DFT results

According to r²SCAN+rVV10, GeSc$_2$Te$_4$ in No. 119 has a volumetric mass density of 5.537 g/cm3, a ⟨d$_{NN}$⟩ of 2.904 Å, a unit cell dimension a of 5.886 Å, a length of lattice vector c of 11.65 Å and a minimum nearest-neighbour distance for Sc of 2.878 Å.

According to mBJ, Pb$_2$SnTi$_3$O$_9$ in No. 123 has a hole effective mass (harmonic mean over directions) of 0.592 mₑ.

At the M05-2X level, C$_{10}$H$_6$S$_2$ in No. 2 (P = 4 GPa) shows a calculated smallest direct gap of 5.254 eV.

According to LDA, MnFe3PtNi in Pmm2 (at 2.5 GPa) (remark: doubtful) has a N(E) within ~0.2 eV of E$_F$ of 1.202 states/eV per atom, a spin polarisation near the Fermi level of -12.95 % and a largest local magnetic moment (spin contribution) of 2.364 μ_B.

At the r2SCAN level, Au$_6$Al in No. 148 (P = 5 GPa) shows a unit cell dimension a of 11.83 Å, a length of lattice vector c of 2.903 Å, a volumetric mass density of 17.11 g/cm3 and a ⟨d$_{NN}$⟩ of 2.609 Å.

According to r2SCAN, Ba2AlSnAs in P21/m (remark: doubtful: the gap is so narrow that the bands may be inverted) has an electron effective mass of 0.40 mₑ.

According to r²SCAN+rVV10, PSeSN$_3$Cl$_2$ in No. 2 (at the lattice parameters of VSeSN$_3$Cl$_2$) (remark: doubtful) has a hole effective mass (harmonic mean over directions) of 0.830 mₑ.

According to r2SCAN, Co2Ni12CuAg in Cmmm has a volumetric mass density of 9.313 g/cm3, a ⟨d$_{NN}$⟩ of 2.444 Å, a unit cell dimension a of 6.971 Å, a b of 10.05 Å, a length of lattice vector c of 5.056 Å and an average nearest-neighbor distance at the 12-coordinate Co site of 2.506 Å.